Calculated properties

Crystal	Symmetry	Functional	Result
Zr$_{9}$YO$_{20}$	P1, #1	r2SCAN	E$_{form}$ -3.6 eV/atom
CuDyO$_{3}$	Pnma, #62	r²SCAN+U+rVV10 with independent particles and r²SCAN+U+rVV10's gap, at long wavelengths	independent-particle birefringence Δn in the long-wavelength limit 0.217; long-wavelength refractive index (IPA) 3.32
TiZrLaBaN$_{4}$	P4mm, #99	r²SCAN+rVV10	smallest principal plasma frequency ħω_p 2.83 eV; principal plasma energy ratio ħω_p,mid/ħω_p,max 1; solar absorptance α$_{s}$ (flat surface) 70 %; luminous transmittance in daylight (10 nm film) 73 %; LSPR quality factor −ε′/ε″ (λ = 1550 nm) 0.00; reflectivity at 1550 nm 42 %
Au$_{2}$Ta	P6/mmm, #191	r²SCAN+rVV10	crystal density 18.82 g cm⁻³; cohesive energy (E$_{coh}$) 5.39 eV/atom; DOS at the Fermi level 0.271 per eV per atom
SnTiCdS$_{4}$Cl$_{2}$ (11$\bar{2}$0)	P3m1, #156	r²SCAN+rVV10	γ$_{surf}$ 0.6 J/m²
Ta$_{16}$TiZr$_{3}$N$_{24}$	C2/m, #12	r2SCAN	shear modulus μ 171 GPa; E 430 GPa
ScTi3Mo3	R-3	r2SCAN	crystal density 6.75 g cm⁻³; formation energy with respect to competing phases 104 meV/atom; cohesive energy (E$_{coh}$) 4.99 eV/atom; DOS at the Fermi level 0.93 per eV per atom
PdBa$_{4}$As$_{2}$	I$\bar{4}$2d, #122	HSE06	calculated direct gap E$_{g}$^dir 0.93 eV
α-Rh$_{2}$As	-	r²SCAN, from the Fermi surface	average plasma frequency ω$_{p}$ 6.34 eV
Ti2O3	P-1	r²SCAN+U	magnetic moment per atom 0.0 μ_B/atom
Re$_{5}$WTi$_{2}$	R$\bar{3}$m, #166	r²SCAN, with independent particles	365 nm k value of the film 3.32; film refractive index at 365 nm 3.77
La2RhSi3	P6/mmm	r2SCAN	principal plasma energy ratio ħω_p,mid/ħω_p,max 0.94; solar absorptance α$_{s}$ (flat surface) 50 %; luminous transmittance in daylight (10 nm film) 27 %; LSPR quality factor −ε′/ε″ (λ = 633 nm) 0.00; reflectivity at 633 nm 48 %; polarization contrast in reflectance at 633 nm 15 points